* gas-phase dissociative ionization e⁻ + TiH(NHMe)3 → Ti(NHMe)3⁺ + H + 2 e⁻: ωB97M-V//ωB97X-D3(BJ) (remark: not checked against measurements) thermochemical onset at 0 K 8.61 eV
* the gas-phase dissociative ionization e⁻ + Ge(CH2Ph)Cl3 → Ge(CH2Ph)Cl2 + Cl⁺ + 2 e⁻: B2GP-PLYP-D3(BJ)//ωB97X-D3(BJ) (remark: not checked against measurements) thermochemical onset at 0 K 16.85 eV
* dissociative attachment process e + SiH(NH2) → H + Si(NH2)⁻ in the gas phase: PBE0-D3(BJ)//ωB97X-D3(BJ) (remark: not checked against measurements; a ground state's spin is unsure) thermochemical onset at 0 K 2.93 eV
* the gas-phase dissociative electron attachment e⁻ + WO(OMe)2 → W(OMe)2⁻ + O: r²SCAN-D4//ωB97X-D3(BJ) (remark: not checked against measurements) thermochemical onset at 0 K 7.70 eV
* gas-phase dissociative ionization e⁻ + Si(tBu)F3 → Si(tBu)F2⁺ + F + 2 e⁻: PBE0-D3(BJ)//ωB97X-D3(BJ) (remark: not checked against measurements) thermochemical onset at 0 K 14.08 eV
* Cl⁻ production by DEA to gas-phase SiCl(OH)2 with Si(OH)2 as the neutral fragment: B2GP-PLYP-D3(BJ)//ωB97X-D3(BJ) (remark: not checked against measurements) thermochemical onset at 0 K -0.80 eV
* gas-phase electron-impact dissociative ionization e + HfCl4(OH2) → HfCl3(OH2)⁺ + Cl + 2e: ωB97M-V//ωB97X-D3(BJ) (remark: not checked against measurements) thermochemical onset at 0 K 11.23 eV
* gas-phase dissociative ionization e⁻ + Cu(OEt) → Cu + OEt⁺ (rearranged) + 2 e⁻: B2GP-PLYP-D3(BJ)//ωB97X-D3(BJ) (remark: not checked against measurements) thermochemical onset at 0 K 8.82 eV